Simulation summary

- SrReO₄ (Pbcn), double counting: following, bands: r2scan, kelvin: 600: r2SCAN+DMFT at 600 K, paramagnetic DMFT local moment m_loc on long timescales 0.77 μB, DMFT instantaneous local magnetic moment 1.656 μB